Within DFT (PBE), TaRh [P4/mmm] is found to have a mean atomic volume of 16 Å3/atom.